Simulation summary

Within r²SCAN, ScMgZn6 (space group Amm2) is found to have a universal anisotropy index A^U of 21.
Within r²SCAN, In3Ga8Al3 (space group Immm) is found to have a universal anisotropy index A^U of 0.65.